1. alpha-PbMgNa₂: r2SCAN meta-GGA net magnetic moment μ 0.0 μB per atom
2. Os₂RaO₆ (P1̄): HSE06 hybrid DFT net magnetic moment μ 0.0 μB per atom
3. In₃Au₉Sm₂ (P4̄m2): r2SCAN meta-GGA (remark: 4f moments left out) net magnetic moment μ 0.0 μB per atom
4. Li5AlO4 (Pmmn): r2SCAN meta-GGA net magnetic moment μ 0.0 μB per atom
5. Mg3Pd4Pt2Cu3 (P-4m2): r2SCAN meta-GGA net magnetic moment μ 0.0 μB per atom
6. Ta₄TiSiC₄ (P6₃mc): DFT (PBE) net magnetic moment μ 0.0 μB per atom
7. InCuTi (F4̄3m): DFT (PBE) net magnetic moment μ 0.0 μB per atom
8. ThCo3Cu2 (Amm2): r2SCAN meta-GGA net magnetic moment μ 0.0 μB per atom
9. SrB₆O₁₀ (P1): r2SCAN meta-GGA net magnetic moment μ 0.0 μB per atom
10. MgYCsTe₃ (Cmcm): r²SCAN+rVV10 net magnetic moment μ 0.0 μB per atom
11. Be₂NaKN₂ (Aea2): DFT (PBE) net magnetic moment μ 0.0 μB per atom
12. ThNi5 (P6/mmm): r2SCAN meta-GGA net magnetic moment μ 0.2 μB per atom
13. NaAgP2S6 (F222): HSE06 hybrid DFT net magnetic moment μ 0.0 μB per atom
14. B2 AlIr (Pm3̄m): r2SCAN meta-GGA net magnetic moment μ 0.0 μB per atom
15. Cs3IrO5 (P4/mbm): r2SCAN meta-GGA net magnetic moment μ 0.2 μB per atom
16. Na₅Te₃ (Fmmm): r²SCAN+rVV10 net magnetic moment μ 0.0 μB per atom
17. MgCaPH (P4/nmm): DFT (PBE) net magnetic moment μ 0.0 μB per atom
18. Cu2ZnAl2 (P-3m1): r2SCAN meta-GGA net magnetic moment μ 0.0 μB per atom
19. rock-salt CsBr: r2SCAN meta-GGA net magnetic moment μ 0.0 μB per atom
20. Ag₃TaBa₂P₄ (P4₂/nnm): r2SCAN meta-GGA net magnetic moment μ 0.0 μB per atom
21. PtAcGe₂ (Cmcm): r2SCAN meta-GGA net magnetic moment μ 0.0 μB per atom
22. IrRh₃La₂Si₄ (Ibam): r2SCAN meta-GGA net magnetic moment μ 0.0 μB per atom
23. Mg3WN4 (P-43m): r2SCAN meta-GGA net magnetic moment μ 0.0 μB per atom
24. La₂CCl₂ (P3̄m1): r²SCAN+D4 net magnetic moment μ 0.0 μB per atom
25. OsTh₂ (I4/mcm): r2SCAN meta-GGA net magnetic moment μ 0.0 μB per atom
26. BiPtGd₂ (Pm3̄m): r2SCAN meta-GGA net magnetic moment μ 3.7 μB per atom
27. hexagonal Tb₂O₃: r2SCAN meta-GGA (remark: 4f moments left out) net magnetic moment μ 0.0 μB per atom
28. L21 InCu₂Er: DFT (PBE) (remark: 4f moments left out) net magnetic moment μ 0.0 μB per atom
29. TlNaCs₂F₆ (Fm3̄m): r2SCAN meta-GGA net magnetic moment μ 0.0 μB per atom
30. PdFe (Pmmm): r2SCAN meta-GGA net magnetic moment μ 1.7 μB per atom [measured: PdFe (disordered fcc, Fm-3m): saturation moment per atom 1.5 μB (298 K, atomically disordered)]
31. YAlC (P4/nmm): r2SCAN meta-GGA net magnetic moment μ 0.0 μB per atom
32. AlGaLi₂S₄ (I4̄): HSEsol net magnetic moment μ 0.0 μB per atom